Be2Pb5S5Se2 in Cm, monoclinic
functional: DFT (r2SCAN)
mean electron mass: 0.56 electron masses

Au5PbGe in P4/mmm, tetragonal
functional: HSEsol
lowest optical phonon at the zone centre (negative if imaginary): 24.85 cm⁻¹

ordered Ag2GeS2Te0.5Se0.5 in Cm, monoclinic, biaxial ε_∥ = +2%, (001) plane
functional: DFT (r2SCAN)
mean electron mass: 0.14 electron masses

C4H5N3Se in P-1, triclinic
functional: HSE06+D3(BJ)
mean electron mass: 1.75 electron masses